Simulation summary

At the r2SCAN meta-GGA level, Ga1 Pd1 Sn1 (F-43m) (on the lattice of PdAlSn) shows a lowest zone-center optical phonon frequency (negative if imaginary) of 135.9 cm-1. In experiments on Ba1 O3 Si1 (P212121), the refractive index is 1.67. According to DFT (PBEsol), Ba1 O3 Si1 (P212121) has a lowest zone-center optical phonon frequency (negative if imaginary) of 42.41 cm-1, an average high-frequency dielectric constant of 3.062 and a mean long-wavelength refractive index of 1.750. At the r2SCAN+rVV10 level, Nb1 S1 Se3 W1 (P3m1) (-0.8% biaxial strain in the (0001) plane) shows a density of electronic states g(E) within roughly 0.2 eV on either side of the Fermi level of 0.494 states/eV per atom. At the PET-OMat-S (machine-learned potential) level, GaAl3P2Sb2 (Cm) shows a Debye temperature Θ_D from the average sound velocity of 350.1 K. At the DFT-LDA level, Ga1 Mn2 W1 (Fm-3m) shows a V/N of 12.2 Å3/atom. According to DFT-LDA, Ag1 Be1 O4 V1 (I-4) has a shear modulus (VRH average) of 29.44 GPa, a Hill-averaged Young's modulus of 79.65 GPa, a single-crystal elastic constant C11 of 140.8 GPa, a single-crystal elastic constant C12 of 72.81 GPa and a single-crystal elastic constant C13 of 69.98 GPa. According to AM05, Ra2SrBr6 (P-62m) has a harmonic mean of the directional hole effective masses of 0.872 m_0. At the r2SCAN+D3(BJ)-ATM level, rhombohedral BiAlO3 (R3c) shows a lowest zone-center optical phonon frequency (negative if imaginary) of 78.91 cm-1, an average high-frequency dielectric constant of 5.476, a mean long-wavelength refractive index of 2.340 and a signed birefringence (n_ε − n_ω) of -0.060. According to MACE-MPA-0+D3(BJ) (machine-learned potential), F5 V1 (Cc) (at 1.5 GPa) has a lowest zone-center optical phonon frequency (negative if imaginary) of -29.68 cm-1. At the PET-OMat-S (machine-learned potential) level, Cs1 Li2 Rb1 Te2 (P4mm) shows a K_0 of 16 GPa. At the HSE12s+SOC level, W2Ti2CuAl3 (P4mm) shows a calculated VBM–CBM gap of 0.00 eV. According to PET-OMat-S (machine-learned potential), Cd2 La1 (Fd-3m) has a lowest zone-center optical phonon frequency (negative if imaginary) of 55.06 cm-1. At the PET-OMAD-S (machine-learned potential) level, Ca1 Ga2 Si2 (P63/mmc) shows a lowest zone-center optical phonon frequency (negative if imaginary) of 47.57 cm-1. According to WC, MgTiO3 (Cmc21) has a harmonic mean of the directional hole effective masses of 1.629 m_0. At the HISS+SOC level, Al1 Au2 Ca1 (P63/mmc) shows a V/N of 21.1 Å3/atom. According to RS-DDH, half-Heusler TiPtGe (-1.6% biaxial strain in the (001) plane) has a calculated VBM–CBM gap of 1.19 eV. According to PET-MAD-S 1.6 (machine-learned potential), Al1 In1 Ra1 Te4 (I222) (-1.2% uniaxial strain along [100]) (remark: without LO-TO splitting) has a highest-frequency Γ mode without LO–TO splitting of 303 cm-1. At the evGW0@r2SCAN level, H1 Na1 S1 (I4/m) shows a calculated direct band gap of 5.375 eV. At the DFT (PBEsol) level, Sc3CuIn2Al3 (P-62m) shows a lowest zone-center optical phonon frequency (negative if imaginary) of 106.1 cm-1, a ρ_ph(300 K) in the ab plane of 29.86 uOhm cm, a c-axis ρ_e-ph at 300 K of 84.30 uOhm cm, a λ of 0.342 and an electron mean free path at 300 K of 6.103 nm. At the DFT (PBEsol) level, InGaAlSb3 (Pmm2) shows a K_0 of 49 GPa. According to r2SCAN meta-GGA, Ag1 Ge1 P1 (R3m) has a harmonic mean of the directional hole effective masses of 0.274 m_0. According to HSE06 hybrid DFT, Li2 Rb2 S1 Se1 (P4mm) has a V/N of 25.2 Å3/atom. According to r2SCAN+D3(BJ), Hf1 Se4 Sn1 (P-1) has a V/N of 26.0 Å3/atom. At the DFT-LDA level, Ag2 As1 S3 (Imm2) (-3% biaxial strain in the (100) plane) shows a mean in-plane stress σ_∥ (positive = tensile) of -2.775 GPa.